First-principles data

ordered Hf0.5Zr0.5O2 (Cmmm, #65), point defect W_Zr; DD-RSH-CAM (remark: this charge state isn't settled); distance from the W atom to its nearest neighbour, O (charge +2) 1.90 Å; displacement of the W atom from the lattice site (charge +2) 0.01 Å; distance from the W atom to its nearest neighbour, O (charge +1) 1.93 Å; displacement of the W atom from the lattice site (charge +1) 0.00 Å; distance from the W atom to its nearest neighbour, O (charge 0) 2.02 Å; displacement of the W atom from the lattice site (charge 0) 0.00 Å